When silicon at the aluminum position (SiAl) in AlB2 (P6/mmm) (1 in 8) is calculated with HSEsol, the density of states N(E) averaged over approximately E_F ± 0.4 eV is 0.111 states/eV per atom.
When a neutral missing platinum atom (VPt) (site 1 of 3) in Mg2Hf2Pt3 (R3m) (28-atom cell) is calculated with DFT-PBEsol, the density of states N(E) averaged over approximately E_F ± 0.4 eV is 0.466 states/eV per atom.
We ran DFT-PBEsol on silicon at the arsenic position (SiAs) (site 2 of 2) in La6GeAs3S2 (P-1) (1 in 9) and found that its density of states N(E) averaged over approximately E_F ± 0.4 eV is 0.323 states/eV per atom.
When titanium at the tantalum position (TiTa) in TaWMoP3 (R3) (1 in 4) is calculated with DFT (LDA), the density of states N(E) averaged over approximately E_F ± 0.4 eV is 0.457 states/eV per atom.
When Pb substituting for Cr (14-fold site) in Cr (Pm-3n) (1 in 32) is calculated with DFT-PBEsol, the density of states N(E) averaged over approximately E_F ± 0.4 eV is 0.886 states/eV per atom.
We ran DFT-PBEsol on Ti3VCo4 (P4/mmm) and found that its density of states N(E) averaged over approximately E_F ± 0.4 eV is 1.140 states/eV per atom, its spin polarisation of the electronic states near the Fermi level is 22.44 % and its largest local spin magnetic moment μ_spin is 1.089 μ_B.
When Pt3S2Se2Te2 (Cm) is calculated with r²SCAN+D3(BJ), the density of states N(E) averaged over approximately E_F ± 0.4 eV is 0.247 states/eV per atom.
We ran DFT-PBEsol on chromium at the titanium position (CrTi) in hexagonal TiB2 (25% Cr) and found that its density of states N(E) averaged over approximately E_F ± 0.4 eV is 0.303 states/eV per atom, its spin polarisation of the electronic states near the Fermi level is 7.71 %, its net spin magnetic moment per cell is 0.762 μ_B and its largest local spin magnetic moment μ_spin is 0.737 μ_B.